r2SCAN meta-GGA predicts that intermetallic Mg4Pd2GaAl (P-6m2, No. 187) has a near-Fermi-level density of states (DOS, window half-width ≈ 0.2 eV) of 0.303 states/eV per atom.

r²SCAN+rVV10 predicts that a neutral vacant Pt site (Va_Pt) (site 1 of 2) in molybdenum vanadium platinum selenide (MoVPt2Se8) (P2, No. 3) (periodic cell with 24 atoms) (remark: doubtful: the average over energy may be far from the value at the Fermi level itself, and can even change the other way) has a near-Fermi-level density of states (DOS, window half-width ≈ 0.4 eV) of 0.284 states/eV per atom.

HSE06+D3(BJ) predicts that titanium tin sulfide (Ti2Sn3S10) (P-3m1, No. 164) has a computed largest spacing between adjacent energy levels near the Fermi level of 1.124 eV and a computed HOMO-LUMO gap of 1.124 eV.

AM05 gives a Ni-on-Ge substitution (Ni_Ge) in tantalum digermanide (P3212, No. 153) (1 out of 18) (remark: doubtful: it includes the strain energy of another functional's geometry) a substitution energy of 0.21 eV.

r2SCAN meta-GGA gives a (11-20)-oriented surface of strontium tin arsenide (SrSn2As2) (R-3m, No. 166) (8.4 Å thick) a specific surface energy of 0.56 J/m2.

HISS gives ordered Ge0.5Si6.5C (Cm, No. 8) a near-Fermi-level density of states (DOS, window half-width ≈ 0.4 eV) of 0.025 states/eV per atom.

TM gives silver gallium tin antimonide (Ag4GaSnSb2) (Pmm2, No. 25) (remark: doubtful: the cell isn't fully relaxed) a computed band gap of 0.00 eV.

BEEF-vdW gives a Sn-on-In substitution (Sn_In) in InZnNO (Pmc21, No. 26) (1 out of 8) a computed HOMO-LUMO gap of 0.000 eV.

HSE06 hybrid DFT gives Si substituting for Sb in In2Ga2As3Sb (Fmm2) (1 in 4) a substitution energy of 1.39 eV.

DFT (PBEsol) gives Fe2SiGe7As3P5 (P1, No. 1) an E_f of -0.18 eV atom⁻¹.

DFT (PBEsol) gives an I-on-Se substitution (I_Se) in Th3P4-type La3Se4 (1 out of 16) a substitution energy of 1.54 eV.

PET-OMAD-S (machine-learned potential) predicts that yttrium zinc gallium germanide (Y3ZnGa3Ge2) (P-62m, No. 189) has an E_f of -0.69 eV atom⁻¹.

DFT-LDA gives a neutral vacant Sr site (Va_Sr) in intermetallic SrHfIr2Al (I-4m2, No. 119) (periodic cell with 25 atoms) a near-Fermi-level density of states (DOS, window half-width ≈ 0.4 eV) of 0.496 states/eV per atom.

TPSSh gives a Zr-on-Mg substitution (Zr_Mg) in magnesium dicarbide (P42/mnm, No. 136) (1 out of 16) a computed largest spacing between adjacent energy levels near the Fermi level of 2.319 eV and a computed HOMO-LUMO gap of 0.655 eV.

DFT (PBEsol) predicts that intermetallic FePdNi3 (P-1, No. 2) has an E_f of -0.02 eV atom⁻¹.

DFT (PBEsol) gives a (10-10)-oriented surface of calcium vanadium germanide (CaVGe3) (P63/mmc, No. 194) (15.9 Å thick) a computed band gap of 0.00 eV.